Simulation summary

Task: estimate the GGA-PBEsol result for Y₂Zn₆Ge₃ (P-62m) (remark: without LO-TO splitting).
Answer: ω_max(Γ) 256 cm⁻¹

Q: What does MACE-MPA-0 (machine-learned potential) give for RuNi₄Al₅ (P4/mmm) (remark: without LO-TO splitting)?
A: The ω_max(Γ) is 354 cm⁻¹.

Task: estimate the GGA-PBEsol result for YScN₂ (I4₁/amd) (remark: without LO-TO splitting).
Answer: ω_max(Γ) 482 cm⁻¹

Task: estimate the GGA-PBEsol result for RuIr₄ (R-3m) (remark: without LO-TO splitting).
Answer: ω_max(Γ) 226 cm⁻¹

Task: estimate the rVV10 result for MnSnS₄ (P2/m) (remark: without LO-TO splitting).
Answer: ω_max(Γ) 319 cm⁻¹

Q: What does PET-OMat-S (machine-learned potential) give for Zr₆GaBi₂ (P-62m) (remark: without LO-TO splitting)?
A: The ω_max(Γ) is 270 cm⁻¹.

Q: What does GGA-PBEsol give for AgCuSb (P4/nmm) (remark: without LO-TO splitting)?
A: The ω_max(Γ) is 178 cm⁻¹.

Q: What does PET-OMAD-S (machine-learned potential) give for Ti₃GaC (P4/mbm) (remark: doubtful; without LO-TO splitting)?
A: The ω_max(Γ) is 722 cm⁻¹.